crystal, space group, case, method, result
trigonal SnReS₂Se₂, "P3m1, #156", -3% isotropic strain within the (0001) plane, PBE+D3(BJ), atomic volume 20.2 Å^3/atom
trigonal Ti₂CoCuSn₂, "P3m1, #156", -, PET-OMat-S (machine-learned potential), formation energy per atom -0.28 eV per atom
Sr6CGeO2, Imm2, -, MACE-MPA-0 (machine-learned potential), formation energy per atom -1.09 eV per atom
tetragonal Pb₂AlNbO₆, "P4/mmm, #123", -, SevenNet-0 (machine-learned potential), lowest Γ-point phonon frequency excluding acoustic modes (imaginary reported as negative) -117.1 cm^-1